First-principles data

| crystal | system | method | remark | result |
|---|---|---|---|---|
| Si(100)-(2×1) slab with one NH2 at the same end of every dimer in a row and one H at the opposite end | surface N atom (bonded to H and Si, and to Hf of the adsorbate; level with the adsorbate-free surface's top heavy atom) beside the adsorbed product of the step N-H* + Hf(NEtMe)4 → N-Hf(NEtMe)3* + HNEtMe, coverage 0.85 per nm² | r²SCAN ΔSCF on r²SCAN+rVV10 geometries | its lab check passed, but had no case like this; the product may have lower forms | core-level N 1s binding energy (from the vacuum level of the adsorbate-free surface, calibrated to one measured line) 400.86 eV |
| bare amorphous InGaZnO4 | N atom (bonded to 2 C and Hf, and to Zn of the surface) of intact adsorbed Hf(NMe2)4, coverage 0.86 per nm² | r²SCAN ΔSCF on r²SCAN+rVV10 geometries | its lab check passed, but had no case like this; one small patch, and a learned potential made the glass; partly dissociated, with a bond stretched by over 18% | core-level N 1s binding energy (from the vacuum level of the adsorbate-free surface, calibrated to one measured line) 404.39 eV |
| pristine monoclinic HfO2(-111) | N atom (in C9H24HfN3; bonded to 2 C and Hf) of the adsorbed product of the step Hf(NEtMe)4 → Hf(NEtMe)3* + NEtMe*, coverage 0.76 per nm² | r²SCAN ΔSCF on r²SCAN+rVV10 geometries | its lab check passed, but had no case like this; the product may have lower forms | core-level N 1s binding energy (from the vacuum level of the adsorbate-free surface, calibrated to one measured line) 402.91 eV |
| amorphous Al2O3 between TiN(001) electrodes | N atom (bonded to 6 Ti at 2.11 to 2.13 Å; 4.2 Å into the electrode from the electrode's outer plane) in a stack | r²SCAN ΔSCF | atoms' shifts narrowly missed their lab check; one small model of the interface; the stack has a lower, rebuilt form | core-level N 1s binding energy (from the Fermi level, calibrated to one measured line) 397.13 eV; core-level N 1s binding-energy shift (relative to the mean line inside the electrode) 0.00 eV |